Within DFT (PBEsol), Cs2ClBr (space group #123) ((001) plane strained biaxially by +3%) is found to have a harmonic mean of the directional hole effective masses of 1.046 m_e, a strain energy per atom of 7.274 meV per atom and an average in-plane stress (σxx + σyy)/2 (tensile > 0) of 1.046 GPa.
Al3In2Sc3N8 (space group #8) was studied in DFT-LDA, where its harmonic mean of the directional hole effective masses equals 0.515 m_e.
Sn2Zn2P3As (space group #5) ((010) in-plane biaxial strain of +2%, no out-of-plane cell relaxation) was studied in DFT (PBE) (remark: doubtful: the gap is so narrow that the bands may be inverted), where its harmonic mean of the directional hole effective masses equals 0.210 m_e.
Ag5NS4Cl2 (space group #38) was studied in DFT (PBE) (remark: doubtful), where its harmonic mean of the directional hole effective masses equals 1.391 m_e.
Zn3MgO4 (space group #38) ((010) plane strained biaxially by -3.6%) was studied in PBE+D3(BJ), where its harmonic mean of the directional hole effective masses equals 0.675 m_e, its strain energy per atom equals 21.26 meV per atom and its average in-plane stress (σxx + σyy)/2 (tensile > 0) equals -7.675 GPa.
Ti2CaBaO6 (space group #99) ((001) plane strained biaxially by -1.5%) was studied in MS2, where its harmonic mean of the directional hole effective masses equals 1.528 m_e.
Within PBE+D3(BJ), SbAlSe2Te (space group #160) (remark: doubtful: the gap is so narrow that the bands may be inverted) is found to have a harmonic mean of the directional hole effective masses of 0.233 m_e.
Within LDA+U, SrK2C2O6 (space group #166) (cell parameters taken from K2CaC2O6) is found to have a harmonic mean of the directional hole effective masses of 2.227 m_e.
Within rev-vdW-DF2, SnGeSeTe (space group #26) ((100) in-plane biaxial strain of +2%, no out-of-plane cell relaxation) (remark: doubtful: the gap is so narrow that the bands may be inverted) is found to have a harmonic mean of the directional hole effective masses of 0.224 m_e.
Within rev-vdW-DF2, SnPb3O4 (space group #6) ((001) plane strained biaxially by +1%) (remark: doubtful) is found to have a harmonic mean of the directional hole effective masses of 1.021 m_e.
Within DFT (PBEsol), Ba2ZrTiO6 (space group P4/mmm) (at 4 GPa) is found to have a harmonic mean of the directional hole effective masses of 1.225 m_e.
HgZn7Se4S4 (space group Pm) (+2% biaxial strain in the (001) plane) was studied in DFT (PBE), where its harmonic mean of the directional hole effective masses equals 0.292 m_e, its strain energy per atom equals 6.158 meV per atom and its average in-plane stress (σxx + σyy)/2 (tensile > 0) equals 2.253 GPa.
Within DFT (PBEsol), a 2D slab of Ge4S2SeTe is found to have a harmonic mean of the directional hole effective masses of 0.185 m_e.
Within r2SCAN+D3(BJ)-ATM, Zn4Cd2S3Te3 (space group #8) ((001) in-plane biaxial strain of +3%, no out-of-plane cell relaxation) (remark: doubtful) is found to have a harmonic mean of the directional hole effective masses of 0.285 m_e.
HfZrPb2O6 (space group #25) ((001) plane strained biaxially by +1%) was studied in rSCAN (remark: doubtful), where its harmonic mean of the directional hole effective masses equals 0.623 m_e.
Al3InO6 (space group #8) was studied in DFT (PBEsol), where its harmonic mean of the directional hole effective masses equals 2.801 m_e.